Computed values

Q: What does RPBE//r²SCAN+rVV10 give for a neutral Sn atom on Ga's site in clean GaN(0001)-2×2 with Ga adatoms (1.05 nm² cell) (remark: r2SCAN+rVV10 missed its lab check; the polar slab has an unscreened field)?
A: The segregation energy from the fifth atomic layer to the top atomic layer (a site that bears an adatom) (negative if favourable) is -1.94 eV, the segregation energy from the fifth atomic layer to the top atomic layer (a threefold site) (negative if favourable) is -1.80 eV and the total-energy difference E3 − E5 for segregation from the fifth to the third atomic layer is -0.27 eV.

Q: What does HSE06-D3(BJ)//r²SCAN+rVV10 give for a neutral Ca atom on Ga's site in H-covered GaN(0001) with a 2×2 N-adatom reconstruction (1.05 nm² cell) (remark: r2SCAN+rVV10 missed its lab check; its electronic state is in doubt; the polar slab has an unscreened field)?
A: The segregation energy from the fifth atomic layer to the top atomic layer (a site that bears an adatom) (negative if favourable) is -2.84 eV and the total-energy difference E3 − E5 for segregation from the fifth to the third atomic layer is -1.55 eV.

Task: estimate the RPBE//r²SCAN+rVV10 result for a neutral C atom on N's site in clean GaN(000-1)-(2×2) surface with Ga adatoms (1.05 nm² cell) (remark: r2SCAN+rVV10 missed its lab check; the polar slab has an unscreened field).
Answer: segregation energy from the fifth atomic layer to the top atomic layer (a site that bears an adatom) (negative if favourable) -0.60 eV, segregation energy from the fifth atomic layer to the top atomic layer (a threefold site) (negative if favourable) -0.31 eV and total-energy difference E3 − E5 for segregation from the fifth to the third atomic layer -0.31 eV